optB88-vdW//rev-vdW-DF2 gives an atomic O adlayer on the Sc/Si-terminated ScSi(010) surface (c < a < b) (lateral cell area: 1.16 nm²) (remark: not checked against measurements; the program warned about an electronic state) an average formation energy per adsorbate at a coverage of 0.9 nm⁻², relative to gas-phase O2 of -4.14 eV.